Relaxed structures from a DFT study of one impact of a neutral 50 eV Ar atom on initially bare Cu(111), after adding 9.1 Cl per nm²; incident along the normal, aimed at a point 0.1 Å from the highest Cu atom, on a line that passes 1.83 Å from Cl 1.6 Å above the top and 1.97 Å from Cl 1.6 Å above the top

They can include metastable forms, forms that only their symmetry keeps from distorting, and reference structures, such as a clean host or a free molecule. Many lattices were held, and may come from another functional. Learned potentials proposed many of the starting structures, and made any amorphous part.

A slab after an impact (18 Cl and 180 Cu atoms), relaxed in PBEsol with the first 36 atoms held:
198
Lattice="13.0813 7.5525 0 -13.0813 7.5525 0 0 0 24.1" pbc="T T F"
Cu 0.727 1.259 2
Cu -1.453 2.518 2
Cu 2.907 2.518 2
Cu -3.634 3.776 2
Cu 0.727 3.776 2
Cu 5.087 3.776 2
Cu -5.814 5.035 2
Cu -1.453 5.035 2
Cu 2.907 5.035 2
Cu 7.267 5.035 2
Cu -7.994 6.294 2
Cu -3.634 6.294 2
Cu 0.727 6.294 2
Cu 5.087 6.294 2
Cu 9.448 6.294 2
Cu -10.174 7.553 2
Cu -5.814 7.553 2
Cu -1.453 7.553 2
Cu 2.907 7.553 2
Cu 7.267 7.553 2
Cu 11.628 7.553 2
Cu -7.994 8.811 2
Cu -3.634 8.811 2
Cu 0.727 8.811 2
Cu 5.087 8.811 2
Cu 9.448 8.811 2
Cu -5.814 10.07 2
Cu -1.453 10.07 2
Cu 2.907 10.07 2
Cu 7.267 10.07 2
Cu -3.634 11.329 2
Cu 0.727 11.329 2
Cu 5.087 11.329 2
Cu -1.453 12.588 2
Cu 2.907 12.588 2
Cu 0.727 13.846 2
Cu -0.726 1.264 4.045
Cu -2.908 2.518 4.047
Cu -5.093 3.776 4.048
Cu -0.727 3.777 4.049
Cu -7.269 5.03 4.044
Cu -2.908 5.034 4.031
Cu 5.81 5.033 4.039
Cu -9.445 6.3 4.042
Cu -5.09 6.291 4.042
Cu -0.717 6.288 4.034
Cu 3.64 6.293 4.046
Cu 7.997 6.298 4.032
Cu -7.271 7.549 4.045
Cu -11.631 7.555 4.04
Cu -2.909 7.552 4.025
Cu 5.814 7.557 4.037
Cu 10.173 7.557 4.036
Cu -9.45 8.81 4.045
Cu -5.096 8.812 4.036
Cu -0.723 8.803 4.037
Cu 3.637 8.807 4.033
Cu 8 8.814 4.042
Cu -7.273 10.07 4.042
Cu -2.906 10.068 4.032
Cu 1.458 10.065 4.042
Cu 5.811 10.076 4.04
Cu -5.093 11.332 4.033
Cu -0.726 11.324 4.036
Cu 3.631 11.334 4.035
Cu -2.903 12.586 4.03
Cu 1.454 12.579 4.039
Cu -0.723 13.846 4.03
Cu 1.455 2.52 4.056
Cu 3.631 3.771 4.053
Cu 1.461 5.032 4.054
Cu 1.463 7.55 4.051
Cu 8.724 5.044 6.044
Cu -2.177 6.299 6.037
Cu 6.544 6.294 6.04
Cu -4.359 7.56 6.046
Cu -2.178 8.808 6.047
Cu -4.371 10.073 6.045
Cu 4.355 10.079 6.048
Cu -2.174 13.841 6.042
Cu -0.008 0.004 6.058
Cu -0.004 2.526 6.078
Cu -6.538 3.777 6.091
Cu -2.199 3.786 6.069
Cu 2.187 3.77 6.099
Cu -4.357 5.028 6.063
Cu 0.011 5.028 6.073
Cu 4.357 5.022 6.07
Cu -6.541 6.286 6.072
Cu 2.199 6.292 6.086
Cu 0.011 7.533 6.061
Cu -8.72 7.555 6.072
Cu 4.367 7.554 6.071
Cu 8.726 7.562 6.067
Cu -10.902 8.799 6.086
Cu -6.551 8.812 6.073
Cu 2.206 8.805 6.075
Cu 6.548 8.826 6.052
Cu 10.886 8.814 6.072
Cu -8.726 10.05 6.085
Cu 0.003 10.059 6.054
Cu 8.717 10.07 6.094
Cu -6.545 11.32 6.062
Cu -2.184 11.321 6.052
Cu 2.179 11.319 6.073
Cu 0.001 12.586 6.05
Cu 4.35 12.589 6.069
Cu 2.178 13.845 6.057
Cu 0.71 1.268 8.118
Cu -1.492 2.536 8.093
Cu 5.082 3.742 8.112
Cu -5.813 5.031 8.142
Cu 7.267 5.034 8.073
Cu -1.45 5.052 8.085
Cu -7.995 6.279 8.112
Cu -3.622 6.307 8.069
Cu 0.764 6.264 8.127
Cu 5.086 6.265 8.083
Cu 9.459 6.308 8.095
Cu -10.159 7.528 8.134
Cu -5.819 7.543 8.085
Cu -1.431 7.556 8.102
Cu 7.251 7.583 8.079
Cu 11.596 7.554 8.096
Cu -3.632 8.825 8.077
Cu 0.754 8.788 8.064
Cu 5.085 8.847 8.068
Cu -5.82 10.06 8.128
Cu -1.445 10.07 8.107
Cu -3.656 11.327 8.078
Cu 0.717 11.323 8.103
Cu 5.076 11.358 8.12
Cu -1.459 12.572 8.088
Cu 2.887 12.58 8.116
Cu 0.726 13.848 8.083
Cu 2.899 2.474 8.156
Cu -3.666 3.769 8.174
Cu 0.761 3.769 8.16
Cu 2.905 5.042 8.165
Cu 2.955 7.561 8.186
Cu -7.994 8.794 8.19
Cu 9.42 8.828 8.192
Cu 2.943 10.048 8.155
Cu 7.267 10.087 8.178
Cu 7.946 6.291 10.036
Cu 5.749 7.586 10.022
Cu -0.746 1.274 10.075
Cu 3.647 3.716 10.093
Cu -0.756 3.798 10.06
Cu 5.798 5.044 10.112
Cu -2.868 5.079 10.086
Cu -9.431 6.237 10.13
Cu -4.98 6.327 10.103
Cu -0.71 6.311 10.124
Cu -11.658 7.514 10.102
Cu -2.837 7.574 10.1
Cu 1.515 7.567 10.119
Cu -5.079 8.82 10.11
Cu -0.704 8.82 10.116
Cu 1.479 10.025 10.066
Cu -2.902 10.063 10.117
Cu 5.679 10.08 10.086
Cu -2.924 12.621 10.086
Cu -0.778 13.88 10.067
Cu 3.629 6.267 10.229
Cu -7.242 7.448 10.161
Cu 10.114 7.55 10.234
Cu -7.25 10.04 10.237
Cu -5.058 11.332 10.152
Cu 3.596 11.303 10.153
Cu -0.75 11.365 10.198
Cu 1.433 12.573 10.174
Cu 1.419 2.511 10.281
Cu -2.951 2.553 10.288
Cu -5.184 3.834 10.335
Cu -9.428 8.752 10.258
Cu 7.905 8.835 10.278
Cu 1.453 5.028 10.385
Cu 3.567 8.892 11.013
Cl -6.576 5.611 11.44
Cl -3.409 4.143 12.019
Cl 6.655 4.062 11.958
Cl 0.471 6.836 11.983
Cl 4.892 7.147 11.998
Cl 8.402 7.171 11.992
Cl -4.013 7.961 11.958
Cl -11.061 8.551 11.983
Cl 11.21 8.609 11.978
Cl -7.811 8.661 12.026
Cl -0.035 10.03 12.02
Cl 6.739 10.032 12.012
Cl -3.075 11.403 11.964
Cl 0.093 13.255 12.01
Cl 0.097 3.633 12.053
Cl 3.139 4.534 12.054
Cu 2.128 10.972 12.221
Cl 3.458 12.757 12.159
Cl 3.056 9.3 13.249

A slab (18 Cl and 180 Cu atoms), relaxed in RPBE with the first 36 atoms held:
198
Lattice="13.0813 7.5525 0 -13.0813 7.5525 0 0 0 24.1" pbc="T T F"
Cu 0.727 1.259 2
Cu -1.453 2.518 2
Cu 2.907 2.518 2
Cu -3.634 3.776 2
Cu 0.727 3.776 2
Cu 5.087 3.776 2
Cu -5.814 5.035 2
Cu -1.453 5.035 2
Cu 2.907 5.035 2
Cu 7.267 5.035 2
Cu -7.994 6.294 2
Cu -3.634 6.294 2
Cu 0.727 6.294 2
Cu 5.087 6.294 2
Cu 9.448 6.294 2
Cu -10.174 7.553 2
Cu -5.814 7.553 2
Cu -1.453 7.553 2
Cu 2.907 7.553 2
Cu 7.267 7.553 2
Cu 11.628 7.553 2
Cu -7.994 8.811 2
Cu -3.634 8.811 2
Cu 0.727 8.811 2
Cu 5.087 8.811 2
Cu 9.448 8.811 2
Cu -5.814 10.07 2
Cu -1.453 10.07 2
Cu 2.907 10.07 2
Cu 7.267 10.07 2
Cu -3.634 11.329 2
Cu 0.727 11.329 2
Cu 5.087 11.329 2
Cu -1.453 12.588 2
Cu 2.907 12.588 2
Cu 0.727 13.846 2
Cu -11.63 7.55 4.124
Cu -2.907 7.55 4.124
Cu 5.814 7.551 4.123
Cu -0.727 1.263 4.153
Cu -2.908 2.516 4.162
Cu 1.449 2.518 4.152
Cu -5.092 3.766 4.162
Cu -0.733 3.783 4.164
Cu 3.628 3.765 4.163
Cu -7.269 5.033 4.164
Cu -2.914 5.03 4.152
Cu 1.453 5.032 4.165
Cu 5.808 5.03 4.151
Cu -9.445 6.294 4.151
Cu -5.088 6.288 4.151
Cu -0.723 6.293 4.152
Cu 3.633 6.288 4.15
Cu 7.998 6.293 4.151
Cu -7.259 7.551 4.164
Cu 1.463 7.551 4.163
Cu 10.183 7.551 4.163
Cu -9.444 8.805 4.151
Cu -5.087 8.815 4.152
Cu -0.722 8.806 4.152
Cu 3.634 8.815 4.151
Cu 7.999 8.806 4.152
Cu -7.269 10.067 4.161
Cu -2.911 10.071 4.152
Cu 1.453 10.068 4.162
Cu 5.81 10.071 4.152
Cu -5.093 11.335 4.162
Cu -0.732 11.317 4.163
Cu 3.627 11.335 4.163
Cu -2.907 12.585 4.164
Cu 1.447 12.583 4.151
Cu -0.729 13.84 4.152
Cu -2.186 6.295 6.237
Cu 6.534 6.294 6.236
Cu -13.076 7.549 6.238
Cu -4.356 7.549 6.237
Cu 4.365 7.549 6.236
Cu -10.905 8.8 6.237
Cu -2.185 8.8 6.238
Cu 6.536 8.8 6.237
Cu 2.174 13.847 6.237
Cu -2.171 1.263 6.289
Cu -0.01 2.535 6.271
Cu -2.195 3.777 6.289
Cu 2.166 3.768 6.292
Cu 6.526 3.776 6.286
Cu -8.72 5.042 6.29
Cu -4.377 5.013 6.27
Cu 0.002 5.043 6.292
Cu 4.344 5.013 6.269
Cu 8.723 5.042 6.29
Cu -6.534 6.28 6.291
Cu 2.187 6.28 6.29
Cu -8.7 7.544 6.271
Cu 0.02 7.545 6.271
Cu 8.741 7.544 6.27
Cu -6.532 8.816 6.289
Cu 2.189 8.816 6.288
Cu -8.721 10.051 6.288
Cu -4.37 10.086 6.271
Cu 0 10.051 6.289
Cu 4.35 10.086 6.271
Cu 8.721 10.052 6.288
Cu -2.194 11.321 6.291
Cu 2.165 11.329 6.289
Cu 6.526 11.321 6.289
Cu -0.016 12.565 6.269
Cu -2.173 13.833 6.29
Cu 0.714 1.269 8.355
Cu 2.896 2.507 8.401
Cu -1.455 5.038 8.401
Cu 7.265 5.037 8.397
Cu -3.646 6.27 8.355
Cu 5.075 6.27 8.354
Cu -10.158 7.546 8.356
Cu -5.809 7.541 8.4
Cu -1.437 7.546 8.356
Cu 2.912 7.54 8.4
Cu 7.284 7.546 8.354
Cu 11.633 7.54 8.399
Cu -3.647 8.821 8.356
Cu 5.074 8.821 8.356
Cu -1.465 10.059 8.4
Cu 7.255 10.059 8.398
Cu 2.906 12.59 8.399
Cu 0.715 13.823 8.355
Cu -1.473 2.539 8.461
Cu -3.652 3.74 8.461
Cu 5.069 3.741 8.459
Cu 0.708 3.801 8.485
Cu -5.836 4.998 8.483
Cu 2.885 4.998 8.483
Cu -7.961 6.285 8.482
Cu 0.759 6.286 8.484
Cu 9.48 6.286 8.482
Cu -7.964 8.806 8.462
Cu 0.757 8.806 8.463
Cu 9.478 8.806 8.46
Cu -5.834 10.091 8.461
Cu 2.887 10.091 8.46
Cu 0.708 11.293 8.46
Cu -3.653 11.354 8.484
Cu 5.068 11.353 8.484
Cu -1.475 12.551 8.482
Cu -11.631 7.545 10.402
Cu -2.91 7.545 10.403
Cu 5.81 7.545 10.402
Cu -0.71 1.244 10.47
Cu 1.449 2.49 10.487
Cu -2.912 5.048 10.472
Cu 5.808 5.048 10.471
Cu -9.466 6.298 10.484
Cu -5.072 6.294 10.488
Cu -0.744 6.297 10.489
Cu 3.648 6.294 10.487
Cu 7.975 6.297 10.483
Cu -9.467 8.791 10.474
Cu -5.072 8.796 10.475
Cu -0.746 8.792 10.474
Cu 3.649 8.796 10.473
Cu 7.974 8.791 10.47
Cu -2.913 10.043 10.487
Cu 5.808 10.043 10.488
Cu 1.448 12.6 10.471
Cu -0.713 13.847 10.487
Cu -5.099 3.764 10.634
Cu -0.729 3.778 10.637
Cu 3.625 3.763 10.634
Cu -7.262 7.541 10.633
Cu 1.458 7.54 10.637
Cu 10.179 7.54 10.634
Cu -5.092 11.33 10.635
Cu -0.738 11.317 10.635
Cu 3.631 11.33 10.635
Cu -2.91 2.511 11.03
Cu -7.272 10.062 11.044
Cu 1.45 10.062 11.036
Cu -7.27 5.026 11.074
Cu 1.452 5.025 11.077
Cu -2.91 12.579 11.077
Cl -1.635 1.024 12.519
Cl 0.808 3.164 12.547
Cl -2.263 4.364 12.524
Cl 6.457 4.36 12.523
Cl -5.342 5.396 12.545
Cl 3.383 5.394 12.545
Cl -8.556 6.506 12.542
Cl 0.167 6.507 12.549
Cl 8.881 6.508 12.542
Cl -5.992 8.574 12.527
Cl 2.731 8.574 12.525
Cl -9.197 9.689 12.528
Cl -0.477 9.695 12.525
Cl 8.248 9.694 12.52
Cl -3.555 10.72 12.545
Cl 5.17 10.719 12.547
Cl 2.097 11.911 12.521
Cl -0.979 12.954 12.546

A slab after an impact (18 Cl and 180 Cu atoms), relaxed in RPBE with the first 36 atoms held:
198
Lattice="13.0813 7.5525 0 -13.0813 7.5525 0 0 0 24.1" pbc="T T F"
Cu 0.727 1.259 2
Cu -1.453 2.518 2
Cu 2.907 2.518 2
Cu -3.634 3.776 2
Cu 0.727 3.776 2
Cu 5.087 3.776 2
Cu -5.814 5.035 2
Cu -1.453 5.035 2
Cu 2.907 5.035 2
Cu 7.267 5.035 2
Cu -7.994 6.294 2
Cu -3.634 6.294 2
Cu 0.727 6.294 2
Cu 5.087 6.294 2
Cu 9.448 6.294 2
Cu -10.174 7.553 2
Cu -5.814 7.553 2
Cu -1.453 7.553 2
Cu 2.907 7.553 2
Cu 7.267 7.553 2
Cu 11.628 7.553 2
Cu -7.994 8.811 2
Cu -3.634 8.811 2
Cu 0.727 8.811 2
Cu 5.087 8.811 2
Cu 9.448 8.811 2
Cu -5.814 10.07 2
Cu -1.453 10.07 2
Cu 2.907 10.07 2
Cu 7.267 10.07 2
Cu -3.634 11.329 2
Cu 0.727 11.329 2
Cu 5.087 11.329 2
Cu -1.453 12.588 2
Cu 2.907 12.588 2
Cu 0.727 13.846 2
Cu 3.626 3.776 4.144
Cu -7.265 5.035 4.144
Cu 5.812 5.032 4.133
Cu -9.449 6.293 4.143
Cu 3.628 6.293 4.139
Cu 8 6.294 4.142
Cu -7.267 7.553 4.143
Cu 5.811 7.558 4.135
Cu -9.453 8.807 4.143
Cu 3.629 8.815 4.145
Cu 8.003 8.811 4.148
Cu -7.265 10.067 4.143
Cu 5.817 10.071 4.15
Cu -5.086 11.333 4.149
Cu -0.722 1.258 4.173
Cu -2.9 2.516 4.163
Cu 1.451 2.52 4.163
Cu -5.084 3.777 4.155
Cu -0.723 3.778 4.178
Cu -2.903 5.037 4.166
Cu 1.449 5.036 4.165
Cu -5.082 6.293 4.153
Cu -0.723 6.294 4.173
Cu -11.631 7.551 4.156
Cu -2.907 7.553 4.156
Cu 1.445 7.553 4.176
Cu 10.183 7.553 4.167
Cu -5.087 8.812 4.157
Cu -0.726 8.81 4.164
Cu -2.905 10.07 4.159
Cu 1.453 10.07 4.172
Cu -0.727 11.326 4.168
Cu 3.624 11.329 4.152
Cu -2.899 12.588 4.16
Cu 1.451 12.582 4.17
Cu -0.721 13.843 4.176
Cu 4.353 5.033 6.238
Cu 6.54 6.291 6.227
Cu 4.358 7.554 6.239
Cu 6.542 8.817 6.248
Cu -8.726 10.066 6.245
Cu 4.359 12.585 6.244
Cu -2.172 1.261 6.299
Cu 0.005 2.521 6.296
Cu -6.54 3.783 6.271
Cu -2.179 3.778 6.283
Cu 2.18 3.783 6.285
Cu 6.537 3.772 6.255
Cu -4.36 5.036 6.281
Cu 0.007 5.049 6.318
Cu 8.728 5.041 6.275
Cu -6.539 6.292 6.258
Cu -2.175 6.307 6.289
Cu 2.179 6.304 6.283
Cu 8.728 7.547 6.263
Cu -8.722 7.555 6.25
Cu -4.361 7.559 6.276
Cu 0.002 7.557 6.317
Cu -10.907 8.803 6.272
Cu -6.539 8.812 6.262
Cu -2.173 8.807 6.276
Cu 2.192 8.826 6.289
Cu -4.362 10.081 6.267
Cu 0.004 10.067 6.295
Cu 4.342 10.073 6.252
Cu 8.715 10.069 6.278
Cu -2.184 11.331 6.289
Cu 2.182 11.309 6.306
Cu 0.002 12.572 6.305
Cu -2.165 13.84 6.307
Cu 2.181 13.835 6.268
Cu 0.009 15.097 6.304
Cu 5.042 8.836 8.348
Cu -1.442 2.531 8.444
Cu 2.894 2.512 8.391
Cu -3.655 3.769 8.42
Cu 5.067 3.775 8.379
Cu 7.267 5.036 8.381
Cu -1.461 5.059 8.414
Cu 2.894 5.079 8.433
Cu -8.019 6.276 8.38
Cu -3.645 6.315 8.417
Cu 5.075 6.3 8.357
Cu 9.482 6.294 8.446
Cu -10.185 7.521 8.405
Cu -5.829 7.535 8.423
Cu 2.924 7.628 8.392
Cu 7.251 7.553 8.361
Cu -7.999 8.815 8.388
Cu -3.628 8.834 8.389
Cu 9.435 8.803 8.423
Cu 0.796 8.855 8.433
Cu -5.82 10.078 8.432
Cu -1.432 10.077 8.423
Cu 7.224 10.083 8.441
Cu 5.034 11.294 8.364
Cu -3.645 11.358 8.45
Cu 2.921 12.512 8.392
Cu 0.744 13.801 8.445
Cu 0.721 1.255 8.461
Cu 0.749 3.804 8.468
Cu -5.824 5.032 8.461
Cu 0.758 6.322 8.526
Cu 11.64 7.549 8.465
Cu -1.437 7.573 8.509
Cu 0.783 11.273 8.493
Cu -1.45 12.553 8.483
Cu 3.048 10.071 9.548
Cu 7.998 6.284 10.438
Cu 5.757 7.586 10.439
Cu -2.943 2.537 10.512
Cu -0.722 3.808 10.516
Cu 3.605 3.808 10.461
Cu -7.382 4.961 10.461
Cu -2.921 5.053 10.487
Cu 5.797 5.057 10.48
Cu -9.479 6.22 10.537
Cu 3.629 6.376 10.515
Cu -11.645 7.493 10.549
Cu -7.303 7.507 10.509
Cu 1.569 7.735 10.509
Cu -9.482 8.788 10.484
Cu -5.112 8.804 10.479
Cu 7.936 8.791 10.477
Cu 5.457 10.037 10.548
Cu -2.894 10.131 10.492
Cu 1.573 12.414 10.527
Cu -0.735 13.804 10.52
Cu 1.456 2.546 10.578
Cu -5.196 3.716 10.632
Cu -0.723 6.363 10.606
Cu 10.155 7.546 10.628
Cu -2.905 7.589 10.582
Cu -0.696 8.851 10.574
Cu -7.307 10.044 10.56
Cu -5.07 11.334 10.618
Cu -0.689 11.336 10.642
Cu -0.716 1.267 10.651
Cu -5.147 6.238 10.656
Cu 1.462 5.141 10.91
Cu -2.906 12.649 11.337
Cu 1.511 10.1 11.459
Cu 3.594 8.778 11.964
Cu 3.753 11.365 11.984
Cl 6.34 3.838 12.402
Cl -4.508 7.712 12.426
Cl -8.307 8.419 12.429
Cl 6.931 9.604 12.356
Cl 1.032 1.212 12.461
Cl -2.284 1.533 12.46
Cl -3.948 4.537 12.459
Cl -0.598 4.984 12.503
Cl 4.965 6.879 12.492
Cl 2.782 4.055 12.551
Cl 8.63 6.565 12.576
Cl -3.531 10.786 12.606
Cl 2.34 13.212 12.568
Cl -7.4 5.162 12.684
Cl 1.696 7.326 12.714
Cl -0.383 9.922 12.669
Cl -1.042 13.278 12.684
Cl 3.562 10.059 13.894

A slab after an impact (18 Cl and 180 Cu atoms), relaxed in RPBE with the first 36 atoms held:
198
Lattice="13.0813 7.5525 0 -13.0813 7.5525 0 0 0 24.1" pbc="T T F"
Cu 0.727 1.259 2
Cu -1.453 2.518 2
Cu 2.907 2.518 2
Cu -3.634 3.776 2
Cu 0.727 3.776 2
Cu 5.087 3.776 2
Cu -5.814 5.035 2
Cu -1.453 5.035 2
Cu 2.907 5.035 2
Cu 7.267 5.035 2
Cu -7.994 6.294 2
Cu -3.634 6.294 2
Cu 0.727 6.294 2
Cu 5.087 6.294 2
Cu 9.448 6.294 2
Cu -10.174 7.553 2
Cu -5.814 7.553 2
Cu -1.453 7.553 2
Cu 2.907 7.553 2
Cu 7.267 7.553 2
Cu 11.628 7.553 2
Cu -7.994 8.811 2
Cu -3.634 8.811 2
Cu 0.727 8.811 2
Cu 5.087 8.811 2
Cu 9.448 8.811 2
Cu -5.814 10.07 2
Cu -1.453 10.07 2
Cu 2.907 10.07 2
Cu 7.267 10.07 2
Cu -3.634 11.329 2
Cu 0.727 11.329 2
Cu 5.087 11.329 2
Cu -1.453 12.588 2
Cu 2.907 12.588 2
Cu 0.727 13.846 2
Cu -9.448 6.293 4.138
Cu -5.074 6.294 4.15
Cu -11.636 7.564 4.15
Cu -7.263 7.552 4.144
Cu -9.452 8.814 4.148
Cu -5.082 8.806 4.149
Cu 3.632 8.8 4.144
Cu -2.897 10.061 4.147
Cu 1.452 10.056 4.133
Cu 5.833 10.068 4.14
Cu -5.09 11.328 4.142
Cu 3.641 11.328 4.124
Cu 1.446 12.596 4.119
Cu -0.728 1.265 4.173
Cu -2.902 2.52 4.181
Cu 1.449 2.528 4.177
Cu -5.075 3.775 4.157
Cu -0.721 3.779 4.197
Cu 3.626 3.779 4.173
Cu -7.259 5.03 4.155
Cu -2.895 5.033 4.178
Cu 1.45 5.029 4.206
Cu 5.806 5.04 4.153
Cu -0.718 6.288 4.202
Cu 3.624 6.296 4.205
Cu 7.988 6.295 4.154
Cu -2.897 7.545 4.169
Cu 1.445 7.53 4.191
Cu 10.171 7.549 4.168
Cu 5.807 7.555 4.18
Cu -0.713 8.794 4.191
Cu 7.996 8.806 4.165
Cu -7.271 10.072 4.155
Cu -0.715 11.318 4.164
Cu -2.904 12.583 4.152
Cu -0.729 13.85 4.158
Cu -10.906 6.298 6.235
Cu -6.528 6.296 6.247
Cu -8.712 7.551 6.241
Cu 2.168 8.773 6.237
Cu -4.353 10.066 6.243
Cu 4.407 10.07 6.194
Cu 2.163 11.354 6.157
Cu -4.361 12.585 6.249
Cu 2.178 1.262 6.263
Cu -0.003 2.512 6.325
Cu -6.53 3.773 6.284
Cu -2.177 3.774 6.317
Cu 2.185 3.767 6.332
Cu 6.537 3.779 6.255
Cu -4.354 5.031 6.27
Cu 4.363 5.026 6.305
Cu -2.165 6.29 6.322
Cu 6.528 6.293 6.283
Cu 8.716 7.546 6.292
Cu -4.35 7.554 6.281
Cu 4.349 7.567 6.341
Cu -6.539 8.812 6.264
Cu -2.164 8.804 6.282
Cu 6.542 8.812 6.298
Cu 10.899 8.796 6.297
Cu -8.722 10.059 6.285
Cu 0.02 10.054 6.318
Cu 8.711 10.066 6.3
Cu -2.167 11.318 6.261
Cu -0.002 12.585 6.271
Cu 4.369 12.578 6.265
Cu -2.172 13.837 6.291
Cu -0.005 15.1 6.301
Cu 0.004 5.035 6.375
Cu 2.175 6.285 6.368
Cu -0.003 7.537 6.388
Cu 2.926 10.108 8.093
Cu -10.141 7.527 8.337
Cu -1.469 2.488 8.449
Cu 5.104 3.727 8.444
Cu -3.681 3.779 8.432
Cu 7.271 5.039 8.411
Cu -5.841 5.061 8.421
Cu -7.985 6.295 8.356
Cu -3.647 6.28 8.407
Cu 5.061 6.29 8.438
Cu 9.454 6.279 8.404
Cu -5.792 7.564 8.422
Cu 7.227 7.567 8.439
Cu -7.961 8.769 8.444
Cu -3.631 8.823 8.404
Cu 9.421 8.802 8.426
Cu -5.797 10.055 8.384
Cu -1.424 10.061 8.434
Cu -3.619 11.322 8.353
Cu 0.799 11.313 8.434
Cu 2.927 12.588 8.353
Cu 0.756 13.79 8.433
Cu 0.751 1.224 8.458
Cu 2.932 2.451 8.496
Cu 0.744 3.743 8.517
Cu -1.466 5.019 8.546
Cu 2.915 5.012 8.471
Cu 11.647 7.519 8.502
Cu 5.038 8.858 8.524
Cu 7.21 10.092 8.51
Cu 5.068 11.359 8.515
Cu -1.41 12.551 8.466
Cu 0.726 6.313 8.647
Cu -1.473 7.549 8.558
Cu 2.902 7.599 8.6
Cu 0.772 8.832 8.585
Cu -11.462 7.304 10.441
Cu 2.913 9.879 10.39
Cu -2.965 2.523 10.525
Cu 5.829 4.974 10.509
Cu 7.972 6.296 10.542
Cu -6.671 6.385 10.47
Cu 10.213 7.539 10.533
Cu -3.162 7.566 10.541
Cu -7.136 9.877 10.548
Cu -2.904 10.062 10.502
Cu -5.095 11.287 10.463
Cu -2.827 12.563 10.512
Cu -0.663 1.179 10.606
Cu 3.731 3.602 10.576
Cu -0.722 3.741 10.597
Cu -5.407 3.908 10.587
Cu 1.435 4.994 10.639
Cu -3.058 5.061 10.586
Cu 3.612 6.219 10.627
Cu 5.706 7.547 10.58
Cu -9.243 8.456 10.637
Cu -0.789 8.75 10.636
Cu 7.865 8.878 10.58
Cu -0.459 11.227 10.561
Cu 1.877 12.223 10.635
Cu 1.578 2.325 10.676
Cu -0.811 6.281 10.748
Cu 5.485 10.085 10.724
Cu -0.575 13.734 10.662
Cu 1.518 7.693 10.827
Cl -8.73 6.236 11.521
Cl -4.929 7.003 11.891
Cu 3.804 8.455 12.15
Cl -3.849 3.709 12.371
Cl 8.812 7.621 12.394
Cu 1.455 10.236 12.378
Cu 3.752 11.167 12.425
Cl -3.826 11.451 12.361
Cl 2.793 4.602 12.467
Cl -0.636 2.508 12.557
Cl -0.85 10.039 12.616
Cl 5.426 6.964 12.82
Cu -12.239 7.406 12.842
Cl -10.538 8.738 12.84
Cl -7.052 9.876 12.768
Cl 5.963 10.872 12.822
Cl -1.344 6.247 13.046
Cl -0.875 13.677 13.013
Cl 1.819 7.879 13.197
Cu -2.777 7.608 13.929
Cl 2.264 11.668 14.046
Cu -6.197 8.477 14.66
Cl -4.022 8.952 15.063
Cl -7.797 7.414 15.581
